DFT results

Within r2SCAN, an As dangling bond (backed by one As, one Ga and one In) near the interface of Al2O3 on As-terminated In0.5Ga0.5As(001) (0.9 Å into the In0.5Ga0.5As from interface 1, the upper As-terminated (001) face of In0.5Ga0.5As against Al2O3) (remark: one site in one model; a lower electronic state wasn't relaxed; the carrier is trapped on other atoms nearby; the same calculation in HSE06 failed its lab check on Si and SiC) is found to have a spacing of the (q/q−1) and (q+1/q) charge transition levels, U_eff = ε(q/q−1) − ε(q+1/q), at q = 0 of 0.37 eV.
Within HSE06 (relaxed in HSE06), amorphous indium zinc oxide (In:Zn = 1:2 in atomic ratio) with interstitial oxygen (at a site where it rests at charge 0 as a peroxide ion, with O bonded to Zn at 1.97 Å, Zn at 2.08 Å, and O bonded to In at 2.13 Å, In at 2.23 Å, Zn at 2.42 Å) (remark: a learned potential made the glass; not checked against measurements, and a related check on crystals missed; one site in one model) is found to have an effective correlation energy U of -0.40 eV.
a Ga vacancy near the interface of Al2O3 on GaN(0001) (GaN (0001) Ga-face against Al2O3, interface 1, 6.1 Å into GaN, site bonded to 4 N) was studied in TASK (remark: one site in one model; the same calculation in HSE06 missed its lab check), where its spacing of the (q/q−1) and (q+1/q) charge transition levels, U_eff = ε(q/q−1) − ε(q+1/q), at q = -1 equals 0.41 eV and its spacing of the (q/q−1) and (q+1/q) charge transition levels, U_eff = ε(q/q−1) − ε(q+1/q), at q = -2 equals 0.41 eV.
extra O atom at an interstitial site near the amorphous Al2O3/amorphous InGaZnO4 interface (on the a-InGaZnO4 side, 1.5 Å from interface 1, bonds: 1 O at charge +2, 1 Al and 1 Ga at charge -2) was studied in TASK (remark: one site in one model; includes a wider rearrangement of the stack; not converged with the cell's size; the same calculation in HSE06 missed its lab check), where its spacing of the (q/q−1) and (q+1/q) charge transition levels, U_eff = ε(q/q−1) − ε(q+1/q), at q = +1 equals 0.59 eV.
nitrogen substituting for oxygen in amorphous gallium zinc oxide with Ga:Zn = 1:5 (at the oxygen site with four zinc nearest neighbours at 1.90, 1.95, 1.99 and 2.06 Å prior to defect formation) was studied in DD-PBE0 (remark: a learned potential made the glass; not checked against measurements, and a related check on crystals missed; a single hole may be bound too weakly; one site in one model), where its effective correlation energy U equals 0.44 eV.
the +2 charge state of the peroxide created when holes self-trap in amorphous 2:3:1 In-Ga-Zn oxide (within a few Å of an O site at EV, initially d(O–Zn) = 1.90, 1.92 Å and d(O–In) = 2.07 Å) was studied in DD-PBE0 (remark: a learned potential made the glass; not checked against measurements, and a related check on crystals missed; a single hole may be bound too weakly; one site in one model), where its effective correlation energy U equals -0.64 eV.
Within HISS, the +2 charge state of a peroxide created by self-trapping of holes in a-In-Ga-O (In-to-Ga ratio of 3 to 1) (localized within a few Å of an O site at the valence band maximum, originally coordinated by one Ga (1.82 Å) and two In (2.06, 2.10 Å)) (remark: a learned potential made the glass; not checked against measurements, and a related check on crystals missed; a single hole may be bound too weakly; one site in one model; includes a lasting rearrangement of the glass) is found to have an effective correlation energy U of -1.14 eV.
Within DD-PBE0, the N_O defect in a-In-Ga-Zn-O with a cation ratio of In:Ga:Zn = 2:1:1 (O site with initial bond lengths O–Ga = 1.86 and 1.88 Å, O–Zn = 2.10 Å, O–In = 2.14 Å) (remark: a learned potential made the glass; not checked against measurements, and a related check on crystals missed; a single hole may be bound too weakly; one site in one model) is found to have an effective correlation energy U of -1.10 eV.
interstitial O in amorphous In-Zn oxide (In:Zn = 2:1) (at a site where it rests at charge 0 as a peroxide ion, with O bonded to In at 2.07 Å, In at 2.37 Å, and O bonded to Zn at 2.02 Å, In at 2.26 Å, In at 2.28 Å) was studied in HSE06 (remark: a learned potential made the glass; not checked against measurements, and a related check on crystals missed; a single hole may be bound too weakly; one site in one model; includes a lasting rearrangement of the glass), where its effective correlation energy U equals -0.83 eV.
interstitial O in amorphous InGaZnO4 (cooled at 270 K/ps) (at a site where it rests at charge 0 as a peroxide ion, with O bonded to In at 2.16 Å, In at 2.19 Å, Zn at 2.37 Å, and O bonded to Zn at 1.96 Å, Zn at 2.06 Å) was studied in HSE06 (relaxed in HSE06) (remark: a learned potential made the glass; not checked against measurements, and a related check on crystals missed; one site in one model; a lower form of another sort isn't counted), where its effective correlation energy U equals -0.93 eV.
Within r2SCAN, an O vacancy in the near-interface region of a SiO2/Si3N4 heterostructure (interface 2, depth 2.6 Å into a-SiO2, 2 silicon neighbors) (remark: one site in one model; not converged with the cell's size; the same calculation in HSE06 missed its lab check) is found to have a spacing of the (q/q−1) and (q+1/q) charge transition levels, U_eff = ε(q/q−1) − ε(q+1/q), at q = +1 of -0.90 eV.
nitrogen substituting for oxygen in amorphous indium gallium oxide with In:Ga = 2:1 (in place of an O atom that had two Ga neighbors at 1.92 and 1.94 Å and one In neighbor at 2.06 Å) was studied in HISS (remark: a learned potential made the glass; not checked against measurements, and a related check on crystals missed; a single hole may be bound too weakly; one site in one model), where its effective correlation energy U equals -0.20 eV.
the +2 charge state of the peroxide created when holes self-trap in amorphous 4:1:1 In-Ga-Zn oxide (within a few Å of an O site at EV, initially d(O–Zn) = 1.91, 1.91 Å and d(O–In) = 2.12 Å) was studied in HSE06 (remark: a learned potential made the glass; not checked against measurements, and a related check on crystals missed; a single hole may be bound too weakly; one site in one model), where its effective correlation energy U equals -0.61 eV.
Within r2SCAN, near-interface V_Si in a SiO2/Si0.75Ge0.25(001) stack (Si0.75Ge0.25 strained to Si) (d = 2.0 Å from interface 2 into Si0.75Ge0.25, NN: 4 Si) (remark: one site in one model; the defect moves or rebonds away from this site; includes a wider rearrangement of the stack; not converged with the cell's size; the same calculation in HSE06 missed its lab check) is found to have a spacing of the (q/q−1) and (q+1/q) charge transition levels, U_eff = ε(q/q−1) − ε(q+1/q), at q = -1 of -0.01 eV.
Within HSE06, a Si vacancy near the interface of SiO2 on the polar faces of 4H-SiC (1.3 Å into the 4H-SiC from interface 2, the C face, (000-1), of 4H-SiC against SiO2, at a site bonded to 4 C) (remark: one site in one model; the defect moves or rebonds away from this site; this method missed its lab check) is found to have a spacing of the (q/q−1) and (q+1/q) charge transition levels, U_eff = ε(q/q−1) − ε(q+1/q), at q = +1 of 1.43 eV, a spacing of the (q/q−1) and (q+1/q) charge transition levels, U_eff = ε(q/q−1) − ε(q+1/q), at q = 0 of -0.14 eV and a spacing of the (q/q−1) and (q+1/q) charge transition levels, U_eff = ε(q/q−1) − ε(q+1/q), at q = -1 of 1.01 eV.
Within r2SCAN, the N_O defect in a-In-Ga-Zn-O with a cation ratio of In:Ga:Zn = 1:2:1 (at an O site originally bonded to Ga at 1.84 Å, Zn at 1.88 Å, Ga at 1.88 Å) (remark: a learned potential made the glass; not checked against measurements, and a related check on crystals missed; a single hole may be bound too weakly; one site in one model; may include the glass's own relaxation) is found to have an effective correlation energy U of -0.31 eV.
Within HSE06, the +2 charge state of a peroxide created by self-trapping of holes in a-Ga-Zn-O (Ga-to-Zn ratio of 1 to 1) (in a few-Å radius around an O site at the VB edge, original nearest neighbors Zn 1.89 Å, Zn 1.90 Å, Zn 1.91 Å) (remark: a learned potential made the glass; not checked against measurements, and a related check on crystals missed; a single hole may be bound too weakly; one site in one model; a lower form of another sort isn't counted) is found to have an effective correlation energy U of -0.28 eV.
Within r2SCAN, interstitial O in amorphous In-Ga-Zn-O with an In:Ga:Zn atomic ratio of 3:1:2 (site relaxing to a peroxide at q = 0, first O: d(O–In) = 2.12, 2.20 Å, second O: d(O–Zn) = 2.03 Å, d(O–In) = 2.19, 2.27 Å) (remark: a learned potential made the glass; not checked against measurements, and a related check on crystals missed; a single hole may be bound too weakly; one site in one model) is found to have an effective correlation energy U of 0.37 eV.
the +2 charge state of the peroxide created when holes self-trap in amorphous 3:1:1 In-Ga-Zn oxide (on atoms at most a few Å from an O site at the VB maximum, starting bond distances to Ga/Zn/In = 1.83/2.03/2.10 Å) was studied in HSE06 (relaxed in HSE06) (remark: a learned potential made the glass; not checked against measurements, and a related check on crystals missed; one site in one model), where its effective correlation energy U equals -0.13 eV.
Within r2SCAN, nitrogen substituting for oxygen in amorphous indium zinc oxide with In:Zn = 1:3 (O site originally coordinated by three Zn at 1.98, 2.03 and 2.04 Å and one In at 2.06 Å) (remark: a learned potential made the glass; not checked against measurements, and a related check on crystals missed; a single hole may be bound too weakly; one site in one model) is found to have an effective correlation energy U of 0.28 eV.
N on O's site in amorphous In-Ga oxide (In:Ga = 1:1) (at an O site originally bonded to Ga at 1.85 Å, Ga at 1.88 Å, Ga at 2.04 Å) was studied in r2SCAN (remark: a learned potential made the glass; not checked against measurements, and a related check on crystals missed; a single hole may be bound too weakly; one site in one model), where its effective correlation energy U equals -0.46 eV.
one N atom replacing one O atom in a-In2O3 (at the oxygen site whose three bonds to indium measured 2.04, 2.05 and 2.10 Å before defect formation) was studied in HSE06 (relaxed in HSE06) (remark: a learned potential made the glass; not checked against measurements, and a related check on crystals missed; one site in one model; may include the glass's own relaxation), where its effective correlation energy U equals -0.58 eV.
the N_O defect in a-In-Ga-Zn-O with a cation ratio of In:Ga:Zn = 2:1:2 (host O site with Zn/Ga/In/In neighbours originally at 1.88/2.07/2.16/2.34 Å) was studied in r2SCAN (remark: a learned potential made the glass; not checked against measurements, and a related check on crystals missed; a single hole may be bound too weakly; one site in one model), where its effective correlation energy U equals 0.08 eV.
an interstitially incorporated O2 molecule in amorphous indium-gallium oxide (In:Ga molar ratio of 1:2) (mean of void-adjacent sites) was studied in HISS (remark: a learned potential made the glass; not checked against measurements, and a related check on crystals missed), where its effective correlation energy U equals 0.31 eV.
interstitial H near the interface of Si4O5N2 on Si(001) (0.9 Å into the Si from interface 2, bonded to 1 N at charge +1, bonded to 1 Si at charge -1) was studied in HISS (remark: one site in one model; its depth differs with its charge; the same calculation in HSE06 missed its lab check), where its spacing of the (q/q−1) and (q+1/q) charge transition levels, U_eff = ε(q/q−1) − ε(q+1/q), at q = 0 equals -0.53 eV.
Within HISS, a Si dangling bond (O_3≡Si•) near the nitrided SiO2/Si(110) interface (a-SiO2 side of interface 1, d = 6.1 Å) (remark: one site in one model; the same calculation in HSE06 missed its lab check) is found to have a spacing of the (q/q−1) and (q+1/q) charge transition levels, U_eff = ε(q/q−1) − ε(q+1/q), at q = 0 of 1.92 eV.
Within r2SCAN, interstitial H near the interface of HfO2/SiO2 on Si0.75Ge0.25(001) strained to Si (0.4 Å into the Si0.75Ge0.25 from interface 4, the lower (001) face of Si0.75Ge0.25 against SiO2, bonded to 2 Si at charge +1, bonded to 1 Si at charge -1) (remark: one site in one model; its depth differs with its charge; the same calculation in HSE06 missed its lab check) is found to have a spacing of the (q/q−1) and (q+1/q) charge transition levels, U_eff = ε(q/q−1) − ε(q+1/q), at q = 0 of -1.50 eV.
Within r2SCAN, an interstitial O2 molecule in amorphous In-Ga-Zn oxide (In:Ga:Zn = 1:4:1) (at a site beside a void where it rests at charge 0 as a triplet O2 molecule, with O bonded to Zn at 2.37 Å, and O bonded to Zn at 2.50 Å) (remark: a learned potential made the glass; not checked against measurements, and a related check on crystals missed; one site in one model) is found to have an effective correlation energy U of 0.59 eV.
H at an interstitial site near the interface between (001)-oriented bixbyite In2O3 and an amorphous Al2O3 overlayer (on the a-Al2O3 side, 4.9 Å from interface 2, bonds: 1 O at charge +1, 2 Al at charge -1) was studied in HISS (remark: one site in one model; the same calculation in HSE06 missed its lab check), where its spacing of the (q/q−1) and (q+1/q) charge transition levels, U_eff = ε(q/q−1) − ε(q+1/q), at q = 0 equals -3.12 eV.
Within HISS, oxygen vacancy near the interface of (0001)-oriented Al0.25Ga0.75N with Al2O3 (amorphous Al2O3 on Al0.25Ga0.75N(000-1) (N face), interface no. 2, 1.1 Å from the interface into the Al2O3, site with 3 Al nearest neighbours) (remark: one site in one model; the defect moves or rebonds away from this site; the same calculation in HSE06 missed its lab check) is found to have a spacing of the (q/q−1) and (q+1/q) charge transition levels, U_eff = ε(q/q−1) − ε(q+1/q), at q = 0 of 2.55 eV.
Within HISS, an O vacancy near the interface of SiO2 on polar GaN surfaces (amorphous SiO2 on GaN(0001) (Ga face), interface no. 1, 5.8 Å from the interface into the SiO2, site with 2 Si nearest neighbours) (remark: one site in one model; includes a wider rearrangement of the stack; not converged with the cell's size; the same calculation in HSE06 missed its lab check) is found to have a spacing of the (q/q−1) and (q+1/q) charge transition levels, U_eff = ε(q/q−1) − ε(q+1/q), at q = +1 of -1.88 eV.
Within HISS, a germanium dangling bond with two Si back-bonds and one Ge back-bond near the SiO2/Si0.5Ge0.5(001) interface, Si0.5Ge0.5 relaxed (distance from interface 1 into the Si0.5Ge0.5: 1.4 Å) (remark: one site in one model; the same calculation in HSE06 failed its lab check on Si and SiC) is found to have a spacing of the (q/q−1) and (q+1/q) charge transition levels, U_eff = ε(q/q−1) − ε(q+1/q), at q = 0 of 0.76 eV.